First-principles data

SiHMe3 adsorbed on hydroxylated wurtzite ZnO(0001), with 5.6 bridging OH per nm², non-dissociative adsorption, θ = 0.92 nm⁻² by RPBE-D3//r2SCAN+rVV10 (remark: not checked against measurements; the slab has an unscreened polarization field; at best metastable, as a reacted form is lower in r2SCAN+rVV10) → E_ad (negative values indicate attraction to the surface) -0.65 eV
dried amorphous SiO2 surface with strained, exposed Si and a free OH density of 1.4 nm⁻², N atom (bonded to H, C and Si, and to Si of the surface) of intact adsorbed SiH2(NHtBu)2, coverage = 0.69/nm2 by r2SCAN+rVV10 (remark: one small patch, and a learned potential made the glass; the surface is metastable, as it has a lower form) → N–H bond length 1.02 angstrom, N–C bond length 1.55 angstrom, N–Si bond length 1.86 angstrom, distance from adsorbate N to the bonded surface Si atom 1.94 angstrom, z coordinate relative to the highest non-hydrogen atom of the slab without adsorbate 0.4 angstrom